DFT results

Rb2CuVO4 in Pmn21 by HSE06 -> volume per atom 23.7 Å^3/atom
HgZnAsBr in No. 33 by r2SCAN+rVV10 -> net magnetization 0.00 μB/atom
Nb2V4O9 in No. 165 by r2SCAN+U with independent particles and r2SCAN+U's gap, where absorption reaches 1 per μm -> photon energy at which the absorption coefficient reaches 1 μm⁻¹ 1.10 eV
(111) LiAuZn2 surface in No. 225 by r2SCAN -> specific surface energy 1.01 J m-2
BeV4Se8 in No. 216 by r2SCAN -> modulus of elasticity in shear 45 GPa, Young's modulus 110 GPa
CaLuAlSi2 in Pnma by r2SCAN -> r2SCAN resistivity of a square wire of width 8 nm at 300 K 51.6 μΩ cm
In2AsP in No. 33 by HSE06 -> calculated energy gap 0.92 eV
OsSb2 in No. 58 by r2SCAN -> bulk modulus K 139 GPa
MnFe3Ga in P21/m, (001) surface by r2SCAN -> WF 4.09 eV
Pd3Te2 in Cmcm by r2SCAN -> bulk modulus K 115 GPa
CuNb3O8 in Ibam by r2SCAN -> calculated energy gap 1.00 eV [experiment: CuNb3O8 (P21/c): band gap = 1.3 eV (300 K)]
Ir3AlGe3 in No. 92, temperature: 300 by r2SCAN -> largest eigenvalue of κ_lat (r2SCAN, phonon BTE, T = 300 K) 2.89 W/m·K, κL (avg., isotopically pure, 300 K, r2SCAN-BTE) 2.77 W/m·K, relative weight of four-phonon processes in the scattering of heat-conducting phonons at 300 K (r2SCAN Boltzmann transport) 5.1 %, thermal-conductivity-weighted median phonon mean free path at 300 K from r2SCAN BTE calculations 41.2 nm, a-axis lattice thermal conductivity at 300 K (r2SCAN, phonon BTE) 2.89 W/m·K, b-axis lattice thermal conductivity at 300 K from the Boltzmann transport equation with r2SCAN 2.89 W/m·K